Computed values

Compound & Symmetry & Case & Theory & Remark & Result \\
\hline
HfZrO4 & Pc & La on Zr's site next to Sr on Hf's site, polar orthorhombic phase, Hf and Zr in alternate (001) planes, charge 0, spin 1/2, about C1 symmetry, nucleus: O with 2 Zr at 2.06 to 2.13 Å and 1 Hf at 2.15 Å, 2.75 Å from the atom with the most spin & DD-PBE0 on HSE06 geometries & the defect's images may have set the spin's place & isotropic hyperfine parameter a for ¹⁷O -3.68 MHz; ¹⁷O dipolar hyperfine coupling T (A∥ = a$_{iso}$ + 2T) -4.59 MHz; nuclear quadrupole coupling constant of ¹⁷O 1.17 MHz; integrated spin magnetization in the atom's Voronoi volume 0.025 electrons \\
monoclinic HfO$_2$ & P2$_1$/c & defect pair of Hf-site Ca and Hf-site Ta, charge 0, spin 1/2, about C1 symmetry, nucleus: O with 1 O at 2.12 Å and 4 Hf at 2.21 to 2.36 Å, 2.12 Å from the atom with the most spin & r2SCAN on HSE06 geometries & this charge is never the stable one; in a test radical the isotropic part was over 25% off the all-electron value & isotropic hyperfine parameter a for ¹⁷O -85.9 MHz; ¹⁷O dipolar hyperfine coupling T (A∥ = a$_{iso}$ + 2T) -59.7 MHz \\
monoclinic ZrO$_2$ & P2$_1$/c & defect pair of Zr-site Ge and an O vacancy defect, charge +1, spin 1/2, on the O site with 3 Zr at a mean 2.09 Å, about C1 symmetry, nucleus: O with 1 Ge at 1.96 Å and 2 Zr at 2.09 to 2.11 Å, 1.96 Å from the atom with the most spin & PBEsol on HSE06 geometries & this charge is never the stable one & isotropic hyperfine parameter a for ¹⁷O -48.6 MHz; ¹⁷O dipolar hyperfine coupling T (A∥ = a$_{iso}$ + 2T) -16.5 MHz; nuclear quadrupole coupling constant of ¹⁷O -2.81 MHz; integrated spin magnetization in the atom's Voronoi volume 0.113 electrons \\
alpha-Al$_2$O$_3$ & R$\bar{3}$c & defect pair of Al-site Ge and Al-site Mg, charge +1, spin 1/2, about C1 symmetry, nucleus: O with 4 Al at 1.84 to 2.06 Å, 2.73 Å from the atom with the most spin & PBEsol on HSE06 geometries & HSE06, which gave the structure, may spread the hole too far & isotropic hyperfine parameter a for ¹⁷O -1.11 MHz; ¹⁷O dipolar hyperfine coupling T (A∥ = a$_{iso}$ + 2T) -8.69 MHz; nuclear quadrupole coupling constant of ¹⁷O 2.10 MHz; integrated spin magnetization in the atom's Voronoi volume 0.052 electrons \\
beta-Ga$_2$O$_3$ & C2/m & defect pair of Ga-site Fe and Ga-site Zn, charge -1, spin 5/2, on the Ga site with 4 O at a mean 1.84 Å and the Ga site with 6 O at a mean 2.00 Å, about C1 symmetry, nucleus: O with 2 Ga at 1.83 Å and 1 Fe at 1.97 Å, 1.97 Å from the atom with the most spin & PBEsol on HSE06 geometries & - & isotropic hyperfine parameter a for ¹⁷O -17.2 MHz; ¹⁷O dipolar hyperfine coupling T (A∥ = a$_{iso}$ + 2T) -1.58 MHz; nuclear quadrupole coupling constant of ¹⁷O 5.66 MHz; integrated spin magnetization in the atom's Voronoi volume 0.130 electrons \\